{"formula": "NbS3-HP", "sg": "P21/m", "xc": "r2SCAN+rVV10", "depth of the highest occupied state below the vacuum level in an isolated layer [eV]": 5.11, "vacuum level difference across the freestanding monolayer [eV]": 0.00, "calculated bandgap difference ΔEg (isolated layer minus bulk crystal) [eV]": 0.00, "net magnetic moment per unit area of a freestanding monolayer [μB per nm²]": 0, "E_exfol [meV Å⁻²]": 23.8}